gas-phase reaction Mo(EtCp)(CO)2(NO) + H2 → MoH(CO)2(NO) + EtCpH by PBE0-D3(BJ) -> modulus of the imaginary harmonic frequency of the transition structure 1322 1/cm, R(H-H) at the transition state, bond breaking 1.168 Å, TS Mo-C bond distance (cleaving bond) 3.295 Å, d(C-H) of the forming bond in the transition state 1.302 Å, d(Mo-H) of the forming bond in the transition state 1.847 Å